neutral loss of OH on electron ionization of gaseous SiH2(OH) (products: SiH2⁺ + OH + 2 e⁻) by ωB97M-V//ωB97X-D3(BJ) (remark: not checked against measurements) → 0 K thermochemical threshold energy 13.17 eV
gas-phase dipolar dissociation e⁻ + RhCl → Rh⁺ + Cl⁻ + e⁻ by B2GP-PLYP-D3(BJ)//ωB97X-D3(BJ) (remark: not checked against measurements; an atom's spin-orbit lowering may be too small) → 0 K thermochemical threshold energy 7.36 eV
the gas-phase dissociative ionization e⁻ + Fe(CO)3(OH2) → Fe(CO)2(OH2) + CO⁺ + 2 e⁻ by ωB97M-V//ωB97X-D3(BJ) (remark: not checked against measurements; spin-contaminated) → 0 K thermochemical threshold energy 15.51 eV
gas-phase dipolar dissociation e⁻ + SiH → Si⁺ + H⁻ + e⁻ by PBE0-D3(BJ)//ωB97X-D3(BJ) (remark: not checked against measurements) → 0 K thermochemical threshold energy 10.59 eV
gas-phase reaction e + TeOBr2 → TeOBr + Br⁺ + 2e by B2GP-PLYP-D3(BJ)//ωB97X-D3(BJ) (remark: not checked against measurements) → 0 K thermochemical threshold energy 13.79 eV
gas-phase reaction e + CH2(SiH3)2 → SiH3CHSiH3 + H⁺ + 2e, parent molecule: 1,3-disilapropane by ωB97M-V//ωB97X-D3(BJ) (remark: not checked against measurements) → 0 K thermochemical threshold energy 17.66 eV
gas-phase reaction e + ZrOCl → ZrCl + O⁺ + 2e by B2GP-PLYP-D3(BJ)//ωB97X-D3(BJ) (remark: not checked against measurements; a ground state's spin is unsure) → 0 K thermochemical threshold energy 21.72 eV
the gas-phase dissociative ionization e⁻ + SiMe2(NC4H8) → SiMe2 + NC4H8⁺ (rearranged) + 2 e⁻, ligand: pyrrolidino by r2SCAN-D4//ωB97X-D3(BJ) (remark: not checked against measurements) → 0 K thermochemical threshold energy 8.33 eV